Computed values

| Formula | Symmetry | Functional | Result |
|---|---|---|---|
| tetragonal calcium bismuth vanadium oxide (Ca₂BiVO₆) | I4/m | LDA | atomic volume 12.6 Å³/atom |
| monoclinic SnGe₂Si₃N₈ | Pm | r2SCAN | calculated smallest direct gap 3.038 eV |
| H4AsF | P63mc | PBE | conduction-band effective mass 0.60 m_e |
| trigonal CuGaSeTe | P3m1 | PET-MAD-S 1.6 (machine-learned potential) | bulk modulus K 54 GPa |